Simulation summary

formula & symmetry & case & functional & remark & result \\
\hline
fluorite-type strontium chloride & Fm-3m, #225 & n-type carriers & HSE06 with spin–orbit coupling & - & maximum PF/τ at 300 K 10 ×10¹⁰ W/(m K² s); maximum PF/τ at 600 K 33 ×10¹⁰ W/(m K² s); maximum PF/τ at 900 K 59 ×10¹⁰ W/(m K² s) \\
Na$_2$NiGaF$_7$ & Imma, #74 & - & r²SCAN+U & - & magnetic moment 0.00 μB/atom \\
ZrRuI6 & P31m & at 600 K & r²SCAN+rVV10 & - & median group velocity v$_g$ of the heat carriers in the most thermally resistive direction 0.83 km s⁻¹; median heat-carrier lifetime in the least thermally conductive direction 8.7 ps \\
Cs3ZnCl5 & I4/mcm & electrons & r²SCAN with spin–orbit coupling & - & thermopower at 300 K for a doping level of 1e+18 cm⁻³ -393 μV K⁻¹; thermopower at 300 K for a doping level of 1e+19 cm⁻³ -204 μV K⁻¹; thermopower at 300 K for a doping level of 1e+20 cm⁻³ -64 μV K⁻¹ \\
ordered Ba$_{0.5}$Sr$_{0.5}$Te$_2$ & P4/nbm, #125 & n-type carriers & r²SCAN with spin–orbit coupling & The undoped crystal's own electrons and holes change the coefficient by 10 μV/K or more up to 10¹⁸ per cm³ at 600 K and up to 10¹⁹ at 900 K, and the second set's often at heavier doping and lower temperature too. Those values hang on the gap, and on giving electrons and holes the same relaxation time. r2SCAN usually makes a gap too narrow. HSE06 gives these bands a gap of 0.94 eV & thermopower at 600 K for a doping level of 1e+18 cm⁻³ -588 μV K⁻¹; thermopower at 600 K for a doping level of 1e+19 cm⁻³ -509 μV K⁻¹; thermopower at 600 K for a doping level of 1e+20 cm⁻³ -316 μV K⁻¹; thermopower at 600 K for a doping level of 1e+21 cm⁻³ -147 μV K⁻¹ \\
Ba$_3$B$_2$S$_6$ & C2/c, #15 & - & r²SCAN and r²SCAN+rVV10 & - & ε$_s$ 8.6 \\
NiAs-type cobalt(II) selenide & P6$_3$/mmc, #194 & - & r2SCAN & - & mean force-constant self-term for Co 93 N/m; mean force-constant self-term for Se 107 N/m \\
Na$_3$RuO$_4$ & C2/m, #12 & 300 K & r2SCAN & - & cubic anharmonic force as a percentage of the harmonic force at classical thermal displacements 18; 4ph percentage of the scattering rate of heat-carrying modes 16; coherence contribution to lattice thermal conductivity in percent 23 \\